Simulation summary

formula	space group	case	functional	remark	result
reaction HfCpCl* → HfCl* + (Cp)* on Si-terminated HfSi(210) (axes b < c < a)	-	-	rev-vdW-DF2	this method puts whole depositions too far uphill	reaction energy with each species adsorbed separately 1.46 eV
a-InGaZnO (In:Ga:Zn = 1:1:2)	-	Zn atom (bonded to 4 O; 3.76 Å from the defect) at an O vacancy with one H 2.1 Å away (charge -1; as H on metal; the missing O was bonded to 2 Ga and 1 Zn; the metals nearest to the vacant site are Ga at 1.4 Å, Ga at 1.4 Å, Zn at 2.1 Å, In at 3.1 Å and Zn at 3.1 Å)	HSE06 on r²SCAN geometries	such values missed their lab check; a learned potential made the glass; metals trap two of the electrons, and in HSE06 such forms are almost never as stable as charge +1	⁶⁷Zn quadrupole coupling constant (C_Q) -11.2 MHz
a-InGaZnO (In:Ga:Zn = 1:4:1)	-	H on metal at an O vacancy holding one H (charge -1; with two electrons trapped on metals)	HSE06 on r²SCAN geometries	such values missed their lab check, which had only other elements; a learned potential made the glass; some sites may ionize in a larger cell; some sites include a lasting rearrangement of the glass; most sites are probably less stable than at charge +1	²H nuclear quadrupole coupling constant C_Q (mean absolute value, 26 sites) 0.072 MHz; ²H nuclear quadrupole coupling constant C_Q (absolute value, minimum over 26 sites) 0.038 MHz; largest ²H NMR quadrupolar coupling magnitude C_Q in a set of 26 sites 0.108 MHz; SD (1σ) of abs(C_Q) for ²H over 26 sites 0.018 MHz; mean magnitude of the nuclear quadrupole coupling constant C_Q of ²H over the 8 sites bonded to 1 Ga 0.079 MHz; mean magnitude of the nuclear quadrupole coupling constant C_Q of ²H over the 7 sites bonded to 2 Ga 0.078 MHz
α-cristobalite SiO2(101) with 4.9 single silanols per nm²	-	reaction O-Ni(acac)* + H2 → O-NiH* + Hacac (co-reactant's ligand exchange; following O-H* + Ni(acac)2 → O-Ni(acac)* + Hacac; the grafted Ni is bonded to one O and one OH of the surface), 1.63 nm² cell	ωB97M-V//r²SCAN+rVV10	r2SCAN+rVV10 missed its lab check on barriers	energy barrier measured from the adsorbed state 1.56 eV; apparent activation energy (TS relative to the separated reactants) 1.46 eV; barrier for the back reaction of the adsorbed products 0.35 eV; energetic span of the reaction path, desorption included (largest rise from any state to a later one) 2.15 eV
Rh	Fm-3m, cubic	[111] tensile test at a constant confining pressure of 4 GPa, other stresses relaxed, stress and strain measured from the hydrostatically compressed state	r2SCAN	not checked against measurements; run without spin, though a magnetic state lies lower at the highest stress; in r2SCAN an instability sets in before the peak	tensile σ_ideal (first true-stress peak) 43.2 GPa; engineering strain at the peak of the tensile stress–strain curve 22.5 %
diamond(001)-2×1 with H on all other surface sites	-	reaction PH2* → PH* + H* (decomposition of an adsorbed fragment; the group's H moves to a surface C atom that is bonded to its site) at the two atoms of one dimer (C-PH2 and bare C), 1.01 nm² surface cell	rev-vdW-DF2//r²SCAN+rVV10	not checked against measurements	reaction energy (ΔE_rxn) -1.06 eV
baddeleyite (ZrO2)	-	(F_O–Sr_Zr) defect complex, charge 0, spin 1/2, on the O site with 3 Zr at a mean 2.09 Å, about C1 symmetry, nucleus: O with 2 Zr at 2.05 to 2.12 Å, 1 O at 2.09 Å and 1 Sr at 2.38 Å, with the most spin	HSE06	this charge is never the stable one	atomic p spin population ρp (PAW sphere) 0.479 electrons
gas-phase dissociative ionization e⁻ + Cu(acac)(py) → Cu(acac)⁺ + pyridine + 2 e⁻	-	acac: acetylacetonato, py: pyridine	r²SCAN-D4//ωB97X-D3(BJ)	not checked against measurements; the double hybrid and the other functionals disagree	minimum energy thermochemically required for the reaction at 0 K 8.81 eV
o-ZrO2 (Pca2_1) anion-codoped with N (1.56% of the anion sites) and H (1.56% of the anion sites)	-	stress-free Zr32O62NH supercell, uniform ferroelectric switching through the tetragonal phase	r²SCAN+rVV10	not checked against measurements	ferroelectric switching barrier 38.9 meV per formula unit; ΔE between final and initial polarization states, E_final − E_initial, with dopants kept on their original sites 2.3 meV per formula unit; Ps along c (ΔP/2) 52.1 μC/cm²
indium zinc oxide (amorphous, 5 In per 1 Zn)	-	O atom (bonded to 4 In; 2.88 Å from the defect) at an O vacancy holding one H (charge +1; as H on metal; the missing O was bonded to 4 In; nearest metals In at 2.0 Å, In at 2.4 Å, In at 2.5 Å, In at 2.7 Å and Zn at 3.1 Å)	r2SCAN	not checked against measurements; a learned potential made the glass; without the cell's charged background, about 0.2 eV higher per unit of positive charge; with the core hole its sign may differ	O 1s binding energy shift in the initial-state approximation, relative to the O mean in the pristine film 0.27 eV; O 1s binding energy shift in the initial-state approximation, relative to the same atom without the defect 0.15 eV
atomic B adsorbed on stepped Ir(211)	-	1.4 B/nm², most stable site	BEEF-vdW on rescaled rev-vdW-DF2 geometries	the same calculation in rev-vdW-DF2 missed its lab check on pure metals	B chemisorption energy (gas ref. BH3 − 3/2 H2, exothermic negative) -1.89 eV
heavily P-doped ZnO (P6₃mc) at a doping level of 5.9×10²⁰ cm⁻³ (1.39% of Zn replaced)	-	neutral dopants in a periodic supercell, lattice constants fixed at the undoped r2SCAN values, 3m site symmetry, without SOC	r2SCAN	the same calculation in HSE06 missed its lab check	calculated ΔEg (undoped host, same electron density, jellium background) -0.037 eV; blue shift of the absorption edge of the undoped host at the same electron concentration in jellium 1.621 eV; m*_opt (undoped host + jellium, same electron concentration) 0.522 m0; unscreened free-carrier plasma energy of the undoped crystal with as many electrons and a uniform neutralising background 2.16 eV